Computed values

Crystal & Symmetry & System & Functional & Remark & Result \\
\hline
gas-phase dissociative electron attachment e⁻ + SiMe3(OH) → SiMe3⁻ + OH & - & - & r²SCAN-D4//ωB97X-D3(BJ) & not checked against measurements & thermodynamic threshold (T = 0 K) 4.67 eV \\
a free-standing (111) film of 5 cation layers cut from polar orthorhombic (Pca21) HfO2 & - & polar axis c, with 1 × (F⁻ added on the positive face and H⁺ added on the negative face) per 45 Å² cell & r²SCAN+rVV10 & the same calculation in HSE06 missed its lab check; sensitive to the arrangement of H; the k-mesh can miss a band edge & ionization energy (IE) from the bulk VBM at the face with positive polarization charge 7.94 eV; ionization energy from the bulk VBM at the negative polar surface 6.52 eV \\
bare ruthenium(0001) & - & bis(ethylcyclopentadienyl)ruthenium adsorbed on a full inhibitor layer of trimethoxy(propyl)silane (bound by Si(nPr)(OMe)3 → SiC6H15O3* + ½ H2; 1.9 per nm²), in-plane cell area 1.57 nm² & transition-state theory on optB88-vdW//r²SCAN+rVV10 & not checked against measurements; with estimated vibrations & Arrhenius E$_{a}$ for molecular desorption at 250 °C 0.97 eV; 150 °C rate constant for desorption as the intact molecule, as log10(k/s⁻¹) 6.7; 250 °C rate constant for desorption as the intact molecule, as log10(k/s⁻¹) 8.9; 350 °C rate constant for desorption as the intact molecule, as log10(k/s⁻¹) 10.4 \\
solid Co(C8H8)(C5H5) (C8H8 has SMILES C1=CC=CC=CC=C1) & - & molecular crystal in the P21/c structure, primitive cell of 4 formula units & rev-vdW-DF2 & - & average length of the Co–C bonds 2.049 Å; closest intermolecular C···H contact 2.59 Å; nearest H–H distance between neighbouring molecules 2.14 Å; nearest C–C distance between neighbouring molecules 3.46 Å; closest intermolecular Co···C contact 4.18 Å \\
Ti_4/α-cristobalite SiO$_{2}$(101), F coverage 4.9 per nm² & - & lowest in energy among the heaped or upright isomers & r²SCAN+rVV10 & - & smallest Ti-Ti separation within the cluster 2.38 Å; shortest interatomic distance to F in the surface 2.04 Å; m$_{s}$ of the cluster (Hirshfeld, net) 4.0 Bohr magnetons; cluster/support interaction energy with the isolated cluster kept at its adsorbed geometry (positive for attraction) 3.04 eV \\
ZnInGaO4 & R3m & Sb on Zn's site, ordered model, charge +1, no free-carrier scattering, 1e20 defects/cm³, averaged over directions & r²SCAN + T-matrix and Boltzmann transport & this method missed its lab check on dopants that give free carriers; the defect's scattering is probably a little low; the real, disordered material conducts heat much less well & lattice thermal conductivity at 300 K with a boundary scattering length of 20 nm 4.62 W/(m·K); lattice thermal conductivity at 300 K with a boundary scattering length of 100 nm 6.72 W/(m·K); lattice thermal conductivity at 300 K with a boundary scattering length of 1000 nm 8.97 W/(m·K) \\
the gas-phase addition WOCl4 + CH3OH → W(CH3O)(OH)Cl4 & - & - & ωB97M-V//ωB97X-D3(BJ) (ωB97X-V for some structures) & - & Eckart tunneling coefficient of the highest-lying transition state at 100 °C 4.6; Eckart tunneling coefficient of the highest-lying transition state at 200 °C 2.4; Eckart tunneling coefficient of the highest-lying transition state at 300 °C 1.8; Eckart tunneling coefficient of the highest-lying transition state at 400 °C 1.5 \\
the gas-phase dissociation NbCl5(AsH3)⁺ (in loosely held pieces) → NbCl5⁺ + AsH3 & - & - & ωB97M-V//ωB97X-D3(BJ) & not checked against measurements; DFT may falsely share the charge between the ion's pieces & ΔE of dissociation at 0 K 1.44 eV \\
CuAu-I ordered InGaAs$_{2}$ & P-4m2 & In$_{\mathrm{As}}$, spin-polarized, total moment 1 μB at charge state +1 and 0 μB at charge state 0 & DD-r²SCAN & - & donor level (+1/0) above E$_{v}$ 0.22 eV; donor level (+1/0) below E$_{c}$ 0.43 eV \\
Σ17(530)[001] STGB in fcc Au & - & - & r2SCAN & not checked against measurements & work of separation into two free surfaces 1.82 J/m^2 \\
gaseous WOI & - & name: iodooxotungsten & ωB97X-D3(BJ) & - & W Hirshfeld charge 0.45 e; O Hirshfeld charge -0.32 e; I Hirshfeld charge -0.14 e; Hirshfeld N$_{α}$ − N$_{β}$ for the W atom 2.92; Hirshfeld N$_{α}$ − N$_{β}$ for the O atom -0.01; Hirshfeld N$_{α}$ − N$_{β}$ for the I atom 0.09 \\
reaction Rh(C2H4)2(acac)* + O* → Rh(C2H4)2* + CH3C(O)2CHC(CH3)O* on Rh(211) & - & acac: acetylacetonate & optB88-vdW//rev-vdW-DF2 & this method puts whole depositions too far uphill; a pose with a barely broken bond is lower & reaction energy with each species adsorbed separately -0.44 eV \\